DFT results

IrTiBa4O8 [Cmmm, No. 65] by r2SCAN meta-GGA => volume 15.4 Å³ per atom